* low-density non-crystalline InGaZnO4 (mass density 5.53 g/cm³), O atom (bonded to 2 In and 1 Ga at 1.81 to 2.18 Å), defect-free quenched configuration #8: r²SCAN with semicore states (remark: such values missed their lab check; a learned potential made the glass; the sign means little, as η is near 1) quadrupole coupling C_Q of ¹⁷O 5.07 MHz